Calculated properties

1. gaseous P(NEt2)2(OH), name: bis(diethylamino)(hydroxy)phosphine: G0W0@ωB97X-D3(BJ)//ωB97X-D3(BJ) (remark: not checked against measurements) binding energy of occupied level 21, counted from the highest, with levels of like energy grouped 20.6 eV, binding energy of occupied level 22, counted from the highest, with levels of like energy grouped 20.9 eV, binding energy of occupied level 23, counted from the highest, with levels of like energy grouped 22.8 eV, binding energy of occupied level 24, counted from the highest, with levels of like energy grouped 23.4 eV, binding energy of occupied level 25, counted from the highest, with levels of like energy grouped 24.2 eV, binding energy of occupied level 26, counted from the highest, with levels of like energy grouped 27.5 eV